Relaxed structures from a DFT study of the reaction PtF6* → PtF5* + F* on Si-terminated PtSi(011) (axes b < a < c) precovered with 5.7 Cl per nm²

They can include metastable forms and reference structures, such as a clean host or a free molecule. Learned potentials proposed many of the starting structures, and made any amorphous part.

A slab (Cl9Pt48Si48), relaxed in rev-vdW-DF2 with the first 48 atoms held:
105
Lattice="13.2958 0 0 -5.9615 11.8844 0 0 0 27.5" pbc="T T F"
Si 6.135 1.099 6
Si 12.101 1.52 6
Si 1.321 4.07 6
Si 7.286 4.491 6
Si -3.494 7.041 6
Si 2.472 7.462 6
Si 4.988 10.012 6
Si -2.342 10.433 6
Pt 3.877 0.831 6.859
Pt 8.06 2.352 6.859
Pt -0.938 3.802 6.859
Pt 3.245 5.323 6.859
Pt 7.544 6.773 6.859
Pt -1.569 8.294 6.859
Pt 2.729 9.744 6.859
Pt 6.912 11.265 6.859
Pt 10.164 0.376 7.21
Pt 1.167 1.826 7.21
Pt 5.35 3.347 7.21
Pt 9.648 4.797 7.21
Pt 0.535 6.318 7.21
Pt 4.834 7.768 7.21
Pt -4.279 9.289 7.21
Pt 0.019 10.739 7.21
Si 7.906 0.108 8.069
Si 10.422 2.658 8.069
Si 3.091 3.079 8.069
Si 5.607 5.629 8.069
Si -1.723 6.051 8.069
Si 0.793 8.601 8.069
Si 6.758 9.022 8.069
Si -4.021 11.572 8.069
Si 4.608 0.151 9.099
Si 7.124 2.701 9.099
Si -0.206 3.122 9.099
Si 2.31 5.672 9.099
Si 8.275 6.093 9.099
Si -2.505 8.643 9.099
Si 3.461 9.065 9.099
Si 5.977 11.615 9.099
Pt 0.567 0.984 9.958
Pt 4.866 2.433 9.958
Pt 9.049 3.955 9.958
Pt 0.051 5.405 9.958
Pt 4.234 6.926 9.958
Pt 8.533 8.376 9.958
Pt -0.58 9.897 9.958
Pt 3.719 11.347 9.958
Pt 11.17 1.945 10.239
Pt 2.119 3.451 10.244
Pt 6.94 0.472 10.254
Pt 6.359 4.925 10.268
Pt -2.661 6.415 10.273
Pt 1.534 7.9 10.305
Pt 5.787 9.385 10.264
Pt -3.265 10.868 10.264
Si 2.848 1.305 11.065
Si 8.928 1.653 11.077
Si -1.93 4.26 11.14
Si 4.109 4.623 11.055
Si 6.52 7.243 11.077
Si 1.706 10.212 11.079
Si 7.781 10.562 11.082
Si -0.681 7.545 11.168
Si -0.481 1.221 12.285
Si 5.51 1.632 12.283
Si 7.977 4.191 12.263
Si 3.187 7.167 12.29
Si 9.202 7.567 12.263
Si -1.616 10.117 12.271
Si 4.372 10.535 12.274
Si 0.619 4.691 12.364
Pt 9.959 5.302 12.902
Pt 10.468 0.952 13.038
Pt 1.541 2.399 12.99
Pt -3.966 9.879 13.046
Pt 0.387 11.324 13.022
Pt 3.56 0.413 13.15
Pt 5.66 3.937 13.057
Pt 2.991 4.868 13.122
Pt 5.19 8.338 13.058
Pt 7.819 1.921 13.162
Pt -1.21 3.353 13.178
Pt 7.215 6.374 13.167
Pt -1.76 7.902 13.217
Pt 2.43 9.361 13.177
Pt 6.665 10.815 13.167
Pt 0.899 6.917 13.28
Si 1.28 0.183 14.076
Si 3.764 2.72 14.081
Si 9.816 3.164 14.058
Si 4.929 6.1 14.092
Si 7.453 8.663 14.096
Si 0.163 9.148 14.131
Si 2.635 11.65 14.103
Si 0.138 6.174 15.461
Cl -2.086 6.704 15.487
Cl -0.179 4.048 15.752
Cl 0.895 0.386 16.096
Cl 4.063 2.467 16.108
Cl 9.425 3.343 16.077
Cl 4.517 6.288 16.109
Cl 7.806 8.39 16.113
Cl -0.183 9.541 16.137
Cl 2.996 11.412 16.12
